Computed values

NdBi2O4Cl (space group P4/mmm), (102) surface, ending in O over O and Bi, from the bulk band edges | HSE06 hybrid DFT (remark: 4f levels left out) | conduction band minimum below the vacuum level 4.17 eV
tetragonal CaLaSn (space group I4/mmm, tetragonal), (101) face, top layer half a plane of Ca, then La | r2SCAN meta-GGA | surface energy σ 0.90 J m-2
hexagonal Zr4AlC3 (space group P63/mmc, hexagonal), (0001) face, top layer Al, then Zr | r2SCAN meta-GGA | workfunction 4.32 eV
trigonal ordered Mg0.2Zn0.8Se (space group P3m1, trigonal), (10-10) face, top layer Zn5Se5, then Mg2Zn3Se5, from the bulk band edges | HSE06 hybrid DFT | conduction band minimum below the vacuum level 3.99 eV
orthorhombic Bi2Ga4O9 (space group Pbam, orthorhombic), (010) face, top layer Bi (out of BiGa), then 2 O, Ga (out of BiGa), O, O, Ga2O, O, O, BiGa, 2 O, 2 O, BiGa and O | r2SCAN meta-GGA | theoretical energy gap at the surface 3.08 eV
chalcopyrite cadmium silicon diphosphide, substitutional O on the P site (OP) | r²SCAN with HSE06 band edges (remark: further charges may be stable) | (+1/-1) thermodynamic transition level above the valence band edge 1.64 eV | (+1/-1) thermodynamic transition level below the conduction band edge 0.37 eV
β-gallia (space group C2/m, monoclinic), defect pair of the Ga self-interstitial and substitutional C on the O site (Ga_{i}–C_{O}) | PBE0 | (+3/+1) thermodynamic transition level above the valence band edge 2.34 eV
sphalerite-type cadmium(II) telluride, defect pair of substitutional P on the Te site and substitutional Cl on the Te site (PTe–ClTe) | r2SCAN meta-GGA | association energy (Cl_{Te}• + P_{Te}′ → (Cl_{Te}–P_{Te})×, energy released on pairing) 0.35 eV
monoclinic SrCl2·2H2O (space group C2/c, monoclinic) | r²SCAN+rVV10 | interlayer d-spacing of the bulk 5.57 Å | distance of closest approach between atoms of different layers 2.29 Å
triclinic C14H20Co3N22O10 (space group P-1, triclinic) | r²SCAN+rVV10 | E_exf per unit area 16.6 meV/Å^2 | exfoliation energy per atom 24 meV atom⁻¹ | ionization potential of the 2D sheet 4.95 eV | depth of the monolayer conduction band minimum below the vacuum level 3.49 eV
Sr3Si2As4 (space group C2/c), C on As's site, site 8f at 0.25 0.2 0.28, in the growth that favours it most | r²SCAN+rVV10 with HSE06 band edges (remark: further charges may be stable) | defect formation energy of the 0 charge state for EF at the valence band edge 3.27 eV | defect formation energy of the -1 charge state for EF at the valence band edge 3.70 eV
triclinic C5H10N7NaO2 (space group P-1, triclinic), (011) face, top layer H (out of NaC3H2N), then H (out of CH2), H (out of HN), CO (out of CNO), N, H, N (out of CNO), N (out of HN), CH (out of CH2), NaC3HN (out of NaC3H2N) and HN | r²SCAN+rVV10 | outward shift δz of outer H atoms with respect to mid-slab -0.17 Å
zinc-blende gallium(III) nitride, substitutional O on the N site (ON) | HSE06 hybrid DFT | (+1/0) thermodynamic transition level above the valence band edge 2.98 eV | (+1/0) thermodynamic transition level below the conduction band edge 0.03 eV; vs measured: GaN (P63mc): defect level below the conduction band = 33.5 meV (for O, shallow donor, low temperature, two-electron transition photoluminescence); GaN (wurtzite, P63mc): defect level below the conduction band = 0.03 eV (for O, donor, on N site)
orthorhombic Rb2CuBr2Cl2 (space group Cmce, orthorhombic), (001) face, top layer Cl, then Rb2CuBr2, from the bulk band edges | HSE06 hybrid DFT | conduction band minimum below the vacuum level 4.98 eV
SiC, Ge migration by the interstitial mechanism, 3C, charge 0 | r2SCAN meta-GGA (remark: this method missed its lab check) | migration energy Em for 3D transport 1.79 eV
Fe5Ga3 (space group Cmmm), (010) surface, ending in Ga over 2 Fe and, on the other side, ending in Fe3Ga over Ga | r2SCAN meta-GGA | average surface energy 1.72 J m-2 | average of the principal surface stresses (mean of both faces, tension positive) 2.3 N/m
calcite-type InBO3 (space group R-3c), (10-17) surface, ending in half a plane of InO2 over BO, from the bulk band edges | r2SCAN meta-GGA | valence band maximum below the vacuum level 7.58 eV
hexagonal Ba4Nb2O9 (space group P63/m, hexagonal), substitutional K on the Ba site (KBa), site 4f at 1/3 2/3 0.14 | HSE06 hybrid DFT | (+1/-1) thermodynamic transition level above the valence band edge 1.10 eV | (+1/-1) thermodynamic transition level below the conduction band edge 4.05 eV
monoclinic Sr2Cu(AsO4)2 (space group C2/m, monoclinic), (001) face, top layer O, then O and Sr, from the bulk band edges | HSE06 hybrid DFT | conduction band minimum below the vacuum level 3.36 eV
chalcopyrite silver aluminum disulfide (space group I-42d, tetragonal), (101) face, top layer S, then Al, from the bulk band edges | r2SCAN meta-GGA | valence band maximum below the vacuum level 6.46 eV
perovskite caesium calcium fluoride, self-trapped hole polaron | r2SCAN meta-GGA | E_trap 1.48 eV | Et − Ev 4.35 eV | strain energy of the distorted lattice 2.87 eV | hopping barrier 0.15 eV
cubic diamond (carbon), Sn on a lattice site (SnC) | HSE06 hybrid DFT | full width at half maximum of the emission band at 300 K for electron capture at charge +1 0.37 eV
monoclinic C2H10As2N2O4 (space group C2/c, monoclinic), substitutional F on the O site (FO), site 8f at 0.16 0.5 0.52, in equilibrium with the phases into which the crystal would decompose | r²SCAN+rVV10 with HSE06 band edges | defect formation energy of the +1 charge state for EF at the valence band edge -0.95 eV | defect formation energy of the 0 charge state for EF at the valence band edge 1.43 eV | defect formation energy of the -1 charge state for EF at the valence band edge 4.83 eV
orthorhombic Nb2PS10 (space group P21212, orthorhombic), missing S atom (VS), site 4c at 0.17 0.11 0.6 | r²SCAN+rVV10 with HSE06 band edges (remark: From another starting structure this defect rearranged the whole cell, so a lower form exists, its energies are upper limits, and its levels may be wrong) | ZPL for capture of a valence-band hole (initial charge state -1) 2.14 eV | reorganization energy for hole capture by the q = -1 defect 0.11 eV | mean phonon energy ħω for hole capture at q = -1 39 meV | lower bound on the electron–phonon coupling strength (Huang–Rhys S) for hole capture at defect charge -1 2.8 | classical activation energy for non-radiative capture of a hole by the defect with charge -1 9.46 eV | photoluminescence peak energy for radiative recombination of a valence-band hole with the defect in charge state -1 2.03 eV
trigonal SrMg2Bi2 (space group P-3m1, trigonal), Sr self-interstitial (Sr_{i}) | HSE06 hybrid DFT (remark: further charges may be stable) | (+2/+1) thermodynamic transition level above the valence band edge 1.11 eV | (+2/+1) thermodynamic transition level below the conduction band edge 0.02 eV | (+1/0) thermodynamic transition level above the valence band edge 1.13 eV | (+1/0) thermodynamic transition level below the conduction band edge 0.00 eV
rhombohedral octalithium plumbate (space group R-3, rhombohedral), O self-interstitial (O_{i}) | r²SCAN with HSE06 band edges | (+2/+1) thermodynamic transition level above the valence band edge 0.45 eV | (+2/+1) thermodynamic transition level below the conduction band edge 3.63 eV | (+1/0) thermodynamic transition level above the valence band edge 1.05 eV | (+1/0) thermodynamic transition level below the conduction band edge 3.03 eV | (0/-2) thermodynamic transition level above the valence band edge 3.21 eV | (0/-2) thermodynamic transition level below the conduction band edge 0.87 eV
orthorhombic BaCu6Ge2S8 (space group Pbcm, orthorhombic), substitutional La on the Ba site (LaBa) | HSE06 hybrid DFT | (+1/-1) thermodynamic transition level above the valence band edge 1.72 eV | (+1/-1) thermodynamic transition level below the conduction band edge 0.37 eV
sulvanite copper niobium sulfide, substitutional W on the Nb site (WNb) | r²SCAN with HSE06 band edges | ZPL for capture of a valence-band hole (initial charge state 0) 1.83 eV | reorganization energy for hole capture by the q = 0 defect 0.06 eV | photoluminescence peak energy for radiative recombination of a valence-band hole with the defect in charge state 0 1.77 eV | spectral width of the emission at T = 300 K (h⁺ capture, initial q = 0) 0.13 eV
antiperovskite Ti3AlN, Al–Ti exchange defect, charge: 0 | r2SCAN meta-GGA | energy cost of swapping two nearby atoms 1.55 eV
Remeika phase Sr3Ir4Sn13, neutral missing Sn atom (VSn), site 2a at 0 0 0, Sn-rich | r2SCAN meta-GGA (remark: Another defect let the crystal relax to a form that is 3 meV per atom lower, so the crystal may be unstable, though in a metal so small a gain may come from the sampling of k-points) | unrelaxed E_form 0.15 eV | net magnetic moment change Δμ 0.0 Bohr magnetons
LuRu3O9 (space group P21/m), (001) surface, ending in half a plane of Ru over O | r2SCAN meta-GGA | on-site magnetic moment μ of the outermost Ru atoms 0.19 Bohr magnetons
Mo3Se4S2 (space group P3m1), Se vacancy, site 1b at 1/3 2/3 0.08, in the growth that favours it most | r²SCAN+rVV10 with HSE06 band edges (remark: further charges may be stable) | defect formation energy of the 0 charge state for EF at the valence band edge 1.66 eV